compound  space group  theory  Hill shear modulus [GPa]  Young's modulus (Voigt–Reuss–Hill average) [GPa]  maximum phonon frequency at Γ (simulation cell) [cm⁻¹]  Poisson's ratio (Hill)  longitudinal acoustic velocity (polycrystalline average) [km/s]  transverse acoustic velocity v_T in polycrystalline form [km/s]
Ba3CaS4  Cmmm, no. 65  SevenNet-l3i5 (machine-learned potential)  21.76  55.99  234.2  0.286  4.335  2.372